α-alumina, scandium at the aluminum position (Sc_Al), neutral defect, directionally averaged
functional: HSE06 (partly with r2SCAN force constants) + T-matrix and Boltzmann transport
remark: the same calculation in r2SCAN missed its lab check
threshold defect concentration (lowering the lattice thermal conductivity at 300 K by 10%): 8.5e+19 cm⁻³

zinc-blende silicon carbide, gadolinium at the carbon position (Gd_C), charge state +3, off-center Gd, free-carrier scattering neglected
functional: r2SCAN + T-matrix and Boltzmann transport
remark: this method missed its lab check on dopants that give free carriers; the defect's scattering is probably a little low; may not be converged in the phonon mesh
threshold defect concentration (lowering the lattice thermal conductivity at 300 K by 10%): 1.4e+18 cm⁻³
threshold defect concentration (lowering the lattice thermal conductivity at 300 K by 50%): 2.2e+19 cm⁻³

cubic boron arsenide in F-43m, phosphorus at the boron position (P_B), q = +1, S = 1/2, no scattering by free electrons or holes
functional: PBEsol (partly with r2SCAN force constants) + T-matrix and Boltzmann transport
remark: the same calculation in r2SCAN missed its lab check on dopants that give free carriers; leaves out scattering by the defect's spin or reorientation; rough, as its electronic state depends on the k-points
threshold defect concentration (lowering the lattice thermal conductivity at 300 K by 10%): 6.1e+17 cm⁻³
threshold defect concentration (lowering the lattice thermal conductivity at 300 K by 50%): 6.6e+18 cm⁻³

rhombohedral indium gallium zinc oxide in R3m, yttrium at the zinc position (Y_Zn), orientationally averaged, ordered configuration, +1 charge state, without scattering by free carriers
functional: HSE06 (partly with r2SCAN force constants) + T-matrix and Boltzmann transport
remark: the same calculation in r2SCAN missed its lab check on dopants that give free carriers; the defect's scattering is probably a little low; the real, disordered material conducts heat much less well
threshold defect concentration (lowering the lattice thermal conductivity at 300 K by 10%): 4.8e+19 cm⁻³

baddeleyite-type hafnium oxide, interstitial hydrogen atom (H_i), q = +1, without phonon-carrier scattering, orientational average
functional: PBEsol (partly with r2SCAN force constants) + T-matrix and Boltzmann transport
remark: the same calculation in r2SCAN missed its lab check on dopants that give free carriers; the defect's scattering is probably a little low; the host's anharmonic force constants fit less well than usual
threshold defect concentration (lowering the lattice thermal conductivity at 300 K by 10%): 2.4e+20 cm⁻³

bromellite (beryllium oxide), boron at the beryllium position (B_Be), q = +1, without phonon-carrier scattering, orientational average
functional: r2SCAN + T-matrix and Boltzmann transport
remark: this method missed its lab check on dopants that give free carriers; the defect's scattering is probably a little low
threshold defect concentration (lowering the lattice thermal conductivity at 300 K by 10%): 2.2e+19 cm⁻³
threshold defect concentration (lowering the lattice thermal conductivity at 300 K by 50%): 4.2e+20 cm⁻³

rutile tin dioxide in P42/mnm, interstitial iron atom (Fe_i), q = +3, S = 5/2, without phonon–carrier scattering, orientational average
functional: HSE06 (partly with r2SCAN force constants) + T-matrix and Boltzmann transport
remark: the same calculation in r2SCAN missed its lab check on dopants that give free carriers; the defect's scattering is probably a little low; leaves out scattering by the defect's spin or reorientation
threshold defect concentration (lowering the lattice thermal conductivity at 300 K by 10%): 9.7e+18 cm⁻³
threshold defect concentration (lowering the lattice thermal conductivity at 300 K by 50%): 1.4e+20 cm⁻³

bixbyite indium oxide in Ia-3, cobalt at the indium position (Co_In), In(S6) site, q = 0
functional: HSE06 (partly with r2SCAN force constants) + T-matrix and Boltzmann transport
remark: the same calculation in r2SCAN missed its lab check
threshold defect concentration (lowering the lattice thermal conductivity at 300 K by 10%): 2.6e+20 cm⁻³